When an intermediate of the gas-phase ligand exchange Ni(CH2CHCH2)2 + SiH3N(CH3)2 → Ni(CH2CHCH2)(N(CH3)2) + SiH3CH2CHCH2 (singlet, with both the old and the new bonds) is calculated with ωB97X-D3(BJ), the r(Ni–C) of the scissile bond is 2.15 angstrom, the Mayer bond order of the Ni–C bond broken in the reaction is 0.87, the r(Si–N) of the scissile bond is 2.16 angstrom, the Mayer bond order of the Si–N bond broken in the reaction is 0.42, the d(Ni–N) for the bond formed by the reaction is 1.93 angstrom and the Mayer bond order (MBO) of the Ni–N bond created during the reaction is 0.56.